DFT results

crystal  space group  system  functional  remark  result
In<sub>2</sub>Ni<sub>4</sub>Ir<sub>2</sub>C  P4/mmm  -  HSEsol  -  near-Fermi-level density of states (DOS, window half-width ≈ 0.4 eV) 0.244 states/eV per atom
rubidium tin trichloride  R-3  Sn<sub>Cl</sub><sup>0</sup>, 30-site supercell, all Δμ = 0 relative to the elemental phases  LDA  doubtful: it includes the strain energy of another functional's geometry  defect formation energy 4.81 eV
Pt<sub>3</sub>Ti  -  slab cut parallel to the (100) plane, thickness: approx. 8 Å  LDA  -  work function Φ 4.82 eV
Mo<sub>2</sub>WTaSe<sub>8</sub>  Cm  -  OFR2  -  near-Fermi-level density of states (DOS, window half-width ≈ 0.4 eV) 0.321 states/eV per atom
ThFr<sub>2</sub>I<sub>6</sub>  P-3m1  (10-10)-oriented surface, thickness t = 14.5 Å  r²SCAN  -  ionization energy 5.83 eV
Hg4Po3Te  Pm-3m  -  SCAN  -  near-Fermi-level density of states (DOS, window half-width ≈ 0.4 eV) 0.547 states/eV per atom
HgCu<sub>2</sub>SiTe<sub>4</sub>  Pmn2<sub>1</sub>  -  r²SCAN0  -  calculated electronic band gap 1.78 eV
MnHf<sub>2</sub>O<sub>3</sub>  P-62c  -  HSE03  -  mean atomic volume 12.2 Å³ per atom
Co2AgSn4  R-3m  (10-11) surface, 3.6 Å film  HSE  doubtful: it includes the strain energy of another functional's geometry  γ<sub>surf</sub> 0.91 J m⁻²
TiPo  P63/mmc  (11-20) surface, 9.3 Å film  rev-vdW-DF2  -  calculated electronic band gap 0.00 eV
In<sub>5</sub>Ag  P4/mmm  (110)-oriented surface, thickness t = 9.2 Å  LDA  doubtful  near-Fermi-level density of states (DOS, window half-width ≈ 0.2 eV) 0.439 states/eV per atom
CsRbAuP  Ama2  (010) surface, 11.4 Å film  PET-MAD-S 1.6 (machine-learned potential)  -  γ<sub>surf</sub> 0.45 J m⁻²